Simulation summary

compound; system; functional; remark; shortest bond length Al-N [Å]; longest bond length Al-N [Å]; bond length Al-F (to the adsorbate) [Å]
F/AlN(0001) at θ = 0.75 F per surface Al; "surface Al atom (bonded to 3 N, and to F of the adsorbate; 1.8 Å below the adsorbate-free surface's top heavy atom) beside intact adsorbed HF, adsorption density 1.00 nm⁻²"; r²SCAN+rVV10; "the slab has an unscreened polarization field; partly dissociated, with a bond stretched by over 18%; a bond of the surface opens"; 1.88; 1.89; 1.77